Calculated properties

r2SCAN + T-matrix and Boltzmann transport run on zinc-blende AlP (F-43m), Cr on Al's site, charge +1, 2 unpaired electrons, no free-carrier scattering, 1e20 defects/cm³ (remark: this method missed its lab check on dopants that give free carriers; the defect's scattering is probably a little low; leaves out scattering by the defect's spin or reorientation) finished: lattice thermal conductivity reduction at 300 K = 37 %, 1/κ_defective − 1/κ_pristine at 300 K = 5.5 m K/kW
RPBE//r2SCAN+rVV10 run on silanol-terminated SiO₂(101) in the α-cristobalite structure, α_OH = 4.9 OH/nm² (single silanols only), reaction O-Ru(C5H5)* + H2O → O-Ru(OH)* + CpH (co-reactant's ligand exchange; following O-H* + RuCp2 → O-Ru(C5H5)* + CpH; the grafted Ru is bonded to one O and one OH of the surface), 1.63 nm² cell (remark: not checked against measurements; the product has a lower form) finished: reaction energy with both reactants and products at infinite separation = 2.32 eV, reaction energy from separated reactants to adsorbed products, before desorption = 0.34 eV, ΔE_des of the gaseous product = 1.98 eV
PBEsol on r2SCAN+rVV10 geometries run on tetragonal P4mm PbZr₀.₅Ti₀.₅O₃(001) ferroelectric capacitor with Al(001) electrodes under short-circuit boundary conditions, 16 cation planes thick, ending in (Zr,Ti)O2 below and PbO above, ordered alloy, fcc Al strained to fit the film, abrupt single-domain model, at the top electrode (remark: the same calculation in r2SCAN+rVV10 missed its lab check; an electrode reconstructed; carriers spilled into the film in r2SCAN+rVV10, so barriers and fields reflect a pinned band edge, not the interface; includes any change in the interface's bonding) finished: electron barrier change ΔΦ_n upon polarization switching (away from the electrode minus toward it) = 0.35 eV
PBE0-D3(BJ)//ωB97X-D3(BJ) run on gas-phase protolysis MoCp2Cl2 + HCl → MoCpCl3 + CpH (remark: the same calculation in ωB97M-V missed its lab check on transition metals' reaction enthalpies) finished: ΔH_rxn at 298 K = 43.2 kJ mol⁻¹
transition-state theory on r2SCAN+rVV10 run on Si(110), with one H on each top Si atom, etch step (*Si)(*SiH)2Si(NH2) + H2O(g) → (*Si)(*SiH)Si(NH2)(OH) + *SiH2 (H2O breaking the Si-Si chain bond), 1.25 nm² cell (remark: this method missed its lab check on barriers) finished: log10 of the reaction rate per free site in s⁻¹ from the gas phase at 1 Torr and 25 °C = -28.3, log10 of the reaction rate per free site in s⁻¹ from the gas phase at 1 Torr and 250 °C = -15.4, log10 of the reaction rate per free site in s⁻¹ from the gas phase at 1 Torr and 600 °C = -8.4, log10 of the rate constant in s⁻¹ for reaction from the adsorbed state at 25 °C = -23.1, log10 of the rate constant in s⁻¹ for reaction from the adsorbed state at 250 °C = -8.7
optB88-vdW//rev-vdW-DF2 run on reaction MoH2Cp2* + O* → MoH2(cyclo[CCHCHCHCH])(Cp)* + OH* on Mo(321) precovered with 10.8 O per nm², 1.67 nm² cell (remark: the same calculation in rev-vdW-DF2 missed its lab check on clean surfaces' barriers; an adsorbate's ring lies on the surface, and has nearly left its metal; an adsorbed state may be short-lived; it may split as it lands; the barrier may be far too high, as the path may not begin at the reactant's lowest pose) finished: activation energy relative to the separately adsorbed reactants = 2.00 eV
G0W0@ωB97X-D3(BJ)//ωB97X-D3(BJ) run on gaseous BH2(NHMe), name: (methylamino)borane (remark: not checked against measurements) finished: BE of occupied level 8 (levels counted from the highest, degeneracies grouped) = 22.5 eV, BE of occupied level 9 (levels counted from the highest, degeneracies grouped) = 28.1 eV
RPBE ΔSCF on r2SCAN+rVV10 geometries run on bare Pd(111), C atom (in C2H5; bonded to 2 H and C, and to Pd of the surface; one of 2 alike) of reacted AlEt3 (split into C2H5Al (on Pd) and 2 × C2H5 (on Pd)), coverage 0.95 per nm² (remark: its lab check passed, but had no case like this; other products may be lower) finished: C 1s binding energy (referenced to the Fermi level, calibrated to one measured line) = 283.24 eV
RPBE//rev-vdW-DF2 run on BH(a) → B(a) + H(a) dissociation step on the Ir(100) facet (remark: the saddle is mainly another motion than the bond's breaking) finished: forward activation barrier from the adsorbed reactant = 0.26 eV
r2SCAN-D4//ωB97X-D3(BJ) run on gas-phase dissociation CoCp(CO)(SMe2) → CoCp(CO) + Me2S (remark: not checked against measurements; a ground state's spin is unsure) finished: dissociation energy at 0 K = 1.12 eV
r2SCAN+rVV10 run on InMe3 adsorbed on fluorinated monoclinic ZrO2(001), with 7.5 bridging F per nm², coverage 0.93 per nm², intact (remark: not checked against measurements) finished: ΔE_ads (negative means binding) = -1.12 eV
HSE06 on r2SCAN geometries run on interstitial W atom in amorphous hydrogenated silicon carbonitride, a-SiCN:H, containing 21 at.% H, Fermi level at mid-gap (remark: not checked against measurements; the glass is a bond-switching model; no lower charge was tried; the guest binds to a flaw of the glass in some cells) finished: equilibrium charge state = 0.00 e
HSE06 run on Ga at the As site near the GaAs(110) interface with HfO₂ on top, 5.2 Å into the GaAs from interface 1, the upper (110) face of GaAs against HfO2, at a site bonded to 4 Ga (remark: one site in one model; this method missed its lab check; includes rebonding) finished: vertical CTL from q = 0 to q = -1 with respect to the GaAs VBM = 1.17 eV, structural relaxation energy after vertical charging, q = 0 to q = -1 = 0.70 eV, vertical CTL from q = -1 to q = 0 with respect to the GaAs VBM = 0.13 eV, structural relaxation energy after vertical charging, q = -1 to q = 0 = 0.34 eV, ΔQ = (Σ m_i ΔR_i²)^½ between charge states 0 and -1 = 6.6 amu^½ Å
transition-state theory on rev-vdW-DF2//r2SCAN+rVV10 run on Ge(100)-(2×1), with one OH and one H on each dimer, and every OH on the same side of the row, reaction O-H* + Si2Cl6 → O-Si(SiCl3)Cl2* + HCl (first ligand exchange; SiCl3 = trichlorosilyl), 1.28 nm² cell (remark: r2SCAN+rVV10 missed its lab check on barriers; a barrierless path may exist; a lower path may exist; this method's largest rise lies between other states) finished: log10 of the rate constant in s⁻¹ from the adsorbed state at 100 °C = 8.7, log10 of the rate constant in s⁻¹ from the adsorbed state at 200 °C = 9.5, log10 of the rate constant in s⁻¹ from the adsorbed state at 300 °C = 9.9, log10 of the rate constant in s⁻¹ from the adsorbed state at 400 °C = 10.3
r2SCAN molecular dynamics run on molybdenum disulphide, struck S lattice atom, 2H polytype, bonded to 3 Mo, 150-atom cell at 0 K, at r2SCAN+rVV10's lattice, kicked along [-0.18 -0.82 1 0.12], 50° from pointing at a bonded neighbour, on a line that passes 0.8 Å from the Mo atom 3.9 Å ahead finished: peak kinetic energy of any non-PKA atom (22.6 eV recoil) = 3.1 eV, peak kinetic energy of any non-PKA atom (24.8 eV recoil) = 3.5 eV
r2SCAN+rVV10 run on AlN(101̄0) surface with each top-layer Al capped by one NH₂ and each top-layer N by one H, band of the antisymmetric N-H stretch of weakly hydrogen-bonded NH2 bonded to Al (4 modes per cell) at the reacting site after the step N-H* + MoO2Cl2 → N-MoO2Cl* + HCl, 0.9 nm² cell (remark: the product may have lower forms) finished: hydrogen-bond length from H to Cl or N or O = 2.490 Å